First-principles data

hybrid DFT (HSE06) predicts that Si on Ga's site next to interstitial O in beta-Ga2O3 (C2/m) has a net magnetic moment of the defect with charge +1 of 0 μ_B and a net magnetic moment of the defect with charge -1 of 0 μ_B.

r2SCAN+rVV10 gives Ba2O (P4/nmm) a ΔH$_{f}$ of -1.8 eV atom⁻¹.

DD-RSH-CAM gives Mg on Y's site in Y4N2S3 (Pnnm) (site 4g at 0.21 0.44 0) (remark: further charges may be stable) a (-1/+2) transition level above the valence band of 1.35 eV and a (-1/+2) transition level below the conduction band of 1.19 eV.

DFT (r2SCAN) predicts that the (010) surface of PtHo$_{3}$ (Pnma, No. 62) (top layer Ho, then HoPt) has a direction-averaged surface stress (tensile positive) of 0.2 N/m.

r2SCAN with HSE06 band edges predicts that substitutional C on the O site in rutile GeO$_{2}$ (remark: further charges may be stable) has a N$_{unpaired}$ (q = 0) of 0.00 and a N$_{unpaired}$ (q = -1) of 1.

DFT (r2SCAN) predicts that the (001) surface of Ni$_{2}$ZrSi$_{2}$ (I4/mmm, No. 139) (top layer a half layer of Zr, then Si) has a perpendicular relaxation of the outermost zirconium atoms away from the slab's central plane of -0.40 angstrom.

DFT (r2SCAN) predicts that the ($\bar{1}$13) surface of ZrBa$_{4}$N$_{4}$ (P$\bar{1}$, No. 2) (top layer N (out of Ba$_{2}$ZrN$_{2}$), then Ba (out of BaN), N (out of BaN), Ba$_{2}$ZrN (out of Ba$_{2}$ZrN$_{2}$) and BaN, from the bulk band edges) has an ionization energy of 2.4 eV.

DFT (r2SCAN) predicts that a self-trapped hole in Zr5Ti7O24 (Pc) has a self-trapping energy of 0.58 eV, an energy level above the valence band maximum of 1.55 eV, an energy cost of the lattice distortion of 0.97 eV and a migration barrier of 0.22 eV.

DFT (r2SCAN) predicts that the neutral Rh vacancy in GaRhLi$_{2}$ (F$\bar{4}$3m, No. 216) (Rh-rich growth conditions) has an unrelaxed E$_{form}$ of 1.67 eV and a change in total magnetization of 0.0 μ_B.

r2SCAN+rVV10 with HSE06 band edges predicts that the F vacancy in BiCa$_{2}$F (P2$_{1}$/c, No. 14) (at the defect's most favorable μ limit) has a formation energy E$_{f}$ of the defect with charge +1 for a Fermi level at the top of the valence band of 0.03 eV, a formation energy E$_{f}$ of the defect with charge 0 for a Fermi level at the top of the valence band of 0.54 eV and a formation energy E$_{f}$ of the defect with charge -1 for a Fermi level at the top of the valence band of 2.15 eV.

r2SCAN with HSE06 band edges predicts that the O vacancy in titanite-type AlCaSiO$_{4}$F (8f (0.2, 0.43, 0.91), growth conditions giving the lowest defect formation energy) (remark: further charges may be stable) has a formation energy E$_{f}$ of the defect with charge +2 for a Fermi level at the top of the valence band of -5.75 eV, a formation energy E$_{f}$ of the defect with charge +1 for a Fermi level at the top of the valence band of -1.54 eV and a formation energy E$_{f}$ of the defect with charge 0 for a Fermi level at the top of the valence band of 2.02 eV.

hybrid DFT (HSE06) predicts that the (10$\bar{1}$) surface of SnCaBa$_{2}$S$_{4}$ (P2/m, No. 10) (top layer BaCaS$_{2}$, then S, from the bulk band edges) has an ionization energy of 3.8 eV.

r2SCAN+U gives the neutral Sr vacancy in Sr$_{6}$YFeB$_{6}$O$_{18}$ (R$\bar{3}$, No. 148) (Sr-rich growth conditions) a formation energy of 10.1 eV.

r2SCAN+rVV10 gives the (001) surface of CaHI (P4/nmm) (ending in I over Ca, from the bulk band edges) an ionization energy of 6.4 eV.

r2SCAN+rVV10 predicts that Sr2CoIrSi2 (P-4m2) has a N(E$_{F}$) including spin-orbit coupling of 0.47 per eV per atom.

DFT (r2SCAN) gives Ag migration by the interstitial mechanism in ZrO2 (P21/c) (monoclinic, charge +2, unpaired electrons: 1) an energy barrier for three-dimensional migration of 2.67 eV.

hybrid DFT (HSE06) predicts that the (11-1) surface of LuWO4 (P2/c) (ending in O over 2 O, from the bulk band edges) has an ionization energy of 4.9 eV.

DFT (r2SCAN) gives the (100) surface of YCoC (P42/mmc) (ending in Co2C over Y2C and, on the other side, ending in Y2C over Co2C) an average surface formation energy of 2.15 J m⁻² and an average isotropic surface stress (positive = tensile) of 1.1 N/m.

DFT (r2SCAN) gives the (100) surface of Zr$_{8}$ON$_{2}$ (C2/m, No. 12) (top layer Zr, then Zr$_{3}$N) a workfunction of 3.4 eV.

r2SCAN+rVV10 gives SnCd$_{3}$Br$_{8}$ (R$\bar{3}$m, No. 166) a calculated band gap energy E$_{g}$ of the free-standing monolayer of 2.61 eV, a calculated minimum direct band gap of the monolayer of 3.32 eV and a calculated SOC-included band gap E$_{g}$ of the monolayer of 2.60 eV.

DFT (r2SCAN) predicts that the (001) surface of Al$_{2}$AsP (I$\bar{4}$2d, No. 122) (top layer a half layer of Al, then AsP) has a bulk CBM minus lowest unoccupied surface-state energy of 0.45 eV and a direction-averaged surface stress (tensile positive) of -0.2 N/m.

r2SCAN+rVV10 predicts that the (001) surface of C$_{4}$H$_{8}$Cl$_{2}$NpO$_{3}$ (C2/c, No. 15) (top layer HCl, then H) has a γ$_{surf}$ of 0.2 J m⁻².

DFT (r2SCAN) predicts that the (010) surface of Bi$_{2}$Ca$_{2}$O$_{5}$ (P$\bar{1}$, No. 2) (top layer CaBi, then BiO) has an occupied surface-state energy relative to the VBM of 0.64 eV and a direction-averaged surface stress (tensile positive) of 0.5 N/m.

r2SCAN+U gives the (110) surface of Fe$_{5}$CaO$_{7}$ (Cmcm, No. 63) (top layer a half layer of O, then a half layer of Fe, a half layer of O and 2 O, from the bulk band edges) an ionization energy of 4.4 eV.